Computed values

[r²SCAN+rVV10] Ba3Pt2Sb3 (space group Cmcm): imaginary part of the dielectric constant due to interband transitions at 0.5 eV = 25, imaginary part of the dielectric constant due to interband transitions at 0.75 eV = 16, imaginary part of the dielectric constant due to interband transitions at 1 eV = 12, imaginary part of the dielectric constant due to interband transitions at 1.25 eV = 11, imaginary part of the dielectric constant due to interband transitions at 1.5 eV = 7.6, imaginary part of the dielectric constant due to interband transitions at 2 eV = 7.1
[r2SCAN] Hf3Ru2 (space group P4/mmm): imaginary part of the dielectric constant due to interband transitions at 0.5 eV = 61, imaginary part of the dielectric constant due to interband transitions at 0.75 eV = 37, imaginary part of the dielectric constant due to interband transitions at 1 eV = 36, imaginary part of the dielectric constant due to interband transitions at 1.25 eV = 29, imaginary part of the dielectric constant due to interband transitions at 1.5 eV = 24, imaginary part of the dielectric constant due to interband transitions at 2 eV = 21
[r2SCAN] La3Al11 (space group Immm): imaginary part of the dielectric constant due to interband transitions at 3 eV = 17, imaginary part of the dielectric constant due to interband transitions at 5 eV = 6.4
[r²SCAN+rVV10] GeTe2 (space group C2/c): imaginary part of the dielectric constant due to interband transitions at 0.5 eV = 2.3, imaginary part of the dielectric constant due to interband transitions at 0.75 eV = 2.2, imaginary part of the dielectric constant due to interband transitions at 1 eV = 3.6, imaginary part of the dielectric constant due to interband transitions at 1.25 eV = 6.5, imaginary part of the dielectric constant due to interband transitions at 1.5 eV = 8.4, imaginary part of the dielectric constant due to interband transitions at 2 eV = 7.5
[r2SCAN] La2Rh3IrSn4 (space group P-4m2): imaginary part of the dielectric constant due to interband transitions at 3 eV = 8.8, imaginary part of the dielectric constant due to interband transitions at 5 eV = 7.6
[r2SCAN] Ba3Ga4Ge2 (space group C2/m): imaginary part of the dielectric constant due to interband transitions at 3 eV = 12, imaginary part of the dielectric constant due to interband transitions at 5 eV = 7.6
[r2SCAN] WNi5Cu2 (space group I4/mmm): imaginary part of the dielectric constant due to interband transitions at 0.5 eV = 46, imaginary part of the dielectric constant due to interband transitions at 0.75 eV = 48, imaginary part of the dielectric constant due to interband transitions at 1 eV = 63, imaginary part of the dielectric constant due to interband transitions at 1.25 eV = 56, imaginary part of the dielectric constant due to interband transitions at 1.5 eV = 49, imaginary part of the dielectric constant due to interband transitions at 2 eV = 37
[r2SCAN] Rh5Pt4Ga4 (space group I4/m): imaginary part of the dielectric constant due to interband transitions at 3 eV = 13, imaginary part of the dielectric constant due to interband transitions at 5 eV = 7.0